compound & symmetry & theory & total magnetic moment per atom [μB/atom] \\
\hline
rhombohedral CrVTi$_3$N$_5$ & R3m, no. 160 & DFT-r2SCAN & 0.36 \\
K2NiCl5 & I4mm & mBJ & 0.12 \\
SnV3S5Te3 & P3m1 & DFT (LDA) & 0.17 \\
tetragonal Ag$_{12}$MoCr$_2$ & I4/m, no. 87 & DFT-PBEsol & 0.53 \\